Computed values

formula & system & functional & remark & result \\
\hline
adlayer of Cp on Si-terminated C54-TiSi2(111) & 1.82 nm² surface supercell & rev-vdW-DF2 & not checked against measurements & ΔE$_{f}$ per adsorbate at 5.0 nm^-2 vs. CH$_{4}$(g) and H$_{2}$(g), mean 5.98 eV \\
an adlayer of TiCp on Al-terminated γ-TiAl(110) & 1.83 nm² cell & rev-vdW-DF2 & not checked against measurements; at best metastable in rev-vdW-DF2; a forced packing, past saturation & mean formation energy per adsorbate at 4.9 per nm², against Ti(s), CH$_{4}$(g) and H$_{2}$(g) 4.75 eV \\